Within DFT (r2SCAN), Ta2VB6 in P6/mmm is found to have a CIELAB lightness L* of 81, a CIE 1976 a* coordinate of 1, a CIE 1976 b* coordinate of 8 and a CIELAB chroma C* of 8.
Within r2SCAN+rVV10, Pt2GaSe3 in P-3m1 is found to have a CIELAB lightness L* of 76, a CIE 1976 a* coordinate of 2, a CIE 1976 b* coordinate of -2 and a CIELAB chroma C* of 3.
Sr₂Pd₃Ga₂ in C2/m was studied in DFT (r2SCAN), where its CIELAB lightness L* equals 75, its CIE 1976 a* coordinate equals 4, its CIE 1976 b* coordinate equals 9 and its CIELAB chroma C* equals 10.
Within DFT (r2SCAN), tetragonal PtO is found to have a CIELAB lightness L* of 64, a CIE 1976 a* coordinate of -1, a CIE 1976 b* coordinate of -7 and a CIELAB chroma C* of 7.
Y₂Pt₃AuSn₄ in P-4m2 was studied in DFT (r2SCAN), where its CIELAB lightness L* equals 75, its CIE 1976 a* coordinate equals 1, its CIE 1976 b* coordinate equals 3 and its CIELAB chroma C* equals 3.
Within DFT (r2SCAN), Ba3Ca4Ag4 in Immm is found to have a CIELAB lightness L* of 84, a CIE 1976 a* coordinate of -2, a CIE 1976 b* coordinate of 22 and a CIELAB chroma C* of 22.
LaNi2Ga2 in Fddd was studied in DFT (r2SCAN), where its CIELAB lightness L* equals 75, its CIE 1976 a* coordinate equals 3, its CIE 1976 b* coordinate equals 3 and its CIELAB chroma C* equals 4.
MgIrPtGa in F-43m was studied in DFT (r2SCAN), where its CIELAB lightness L* equals 77, its CIE 1976 a* coordinate equals 0.00, its CIE 1976 b* coordinate equals 8 and its CIELAB chroma C* equals 8.
Within DFT (r2SCAN), LaPd₇ in Fm-3m is found to have a CIELAB lightness L* of 73, a CIE 1976 a* coordinate of 0.00, a CIE 1976 b* coordinate of 3 and a CIELAB chroma C* of 3.
Within DFT (r2SCAN), Nb₂V₃Al in P6₃/mmc is found to have a CIELAB lightness L* of 81, a CIE 1976 a* coordinate of 1, a CIE 1976 b* coordinate of 0.00 and a CIELAB chroma C* of 1.
LaAgZn in Pnma was studied in DFT (r2SCAN), where its CIELAB lightness L* equals 84, its CIE 1976 a* coordinate equals 0.00, its CIE 1976 b* coordinate equals 10 and its CIELAB chroma C* equals 10.
YScRu2 in Fm-3m was studied in DFT (r2SCAN), where its CIELAB lightness L* equals 72, its CIE 1976 a* coordinate equals -6, its CIE 1976 b* coordinate equals 6 and its CIELAB chroma C* equals 9.
La₃SnO₆ in Cmc2₁ was studied in DFT (r2SCAN), where its CIELAB lightness L* equals 39, its CIE 1976 a* coordinate equals 3, its CIE 1976 b* coordinate equals -6 and its CIELAB chroma C* equals 7.
Ba₃In₂Ga₃ in P6₃/mmc was studied in DFT (r2SCAN), where its CIELAB lightness L* equals 79, its CIE 1976 a* coordinate equals -4, its CIE 1976 b* coordinate equals 1 and its CIELAB chroma C* equals 4.
TaRhSi in Pnma was studied in DFT (r2SCAN), where its CIELAB lightness L* equals 79, its CIE 1976 a* coordinate equals -1, its CIE 1976 b* coordinate equals 5 and its CIELAB chroma C* equals 5.
Within DFT (r2SCAN), Zr₄CuC₂N in R-3m is found to have a CIELAB lightness L* of 76, a CIE 1976 a* coordinate of -6, a CIE 1976 b* coordinate of 6 and a CIELAB chroma C* of 8.